formula & symmetry & system & method & result \\
\hline
FeZr2 & I4/mcm & - & GGA-PBEsol & E$_{form}$ -0.18 eV/atom \\
ordered Ga$_{0.5}$Al$_{0.5}$N & #166 & under 12 GPa & r2SCAN-L & atomic volume 8.5 Å³ per atom \\
PtCoNi2Si2 & P4mm & - & LDA & density of states within about 0.2 eV of the Fermi energy 0.560 states/eV per atom \\
LaPd$_{2}$SbAs & #63 & cell parameters taken from LaMn$_{2}$SbAs & r²SCAN & density of states within about 0.2 eV of the Fermi energy 0.694 states/eV per atom \\